DFT results

r2SCAN+SOC predicts that holes in WO₃ (Pnma) (remark: The undoped crystal's own electrons and holes change the coefficient by 10 μV/K or more up to 10¹⁹ per cm³ at 900 K, and the second set's often at heavier doping and lower temperature too. Those values hang on the gap, and on giving electrons and holes the same relaxation time. r2SCAN usually makes a gap too narrow. HSE06 gives these bands a gap of 1.95 eV) has a thermoelectric power at 300 K and a carrier density of 1e+18 cm⁻³ of 779 uV/K, a thermoelectric power at 300 K and a carrier density of 1e+19 cm⁻³ of 581 uV/K, a thermoelectric power at 300 K and a carrier density of 1e+20 cm⁻³ of 385 uV/K and a thermoelectric power at 300 K and a carrier density of 1e+21 cm⁻³ of 200 uV/K.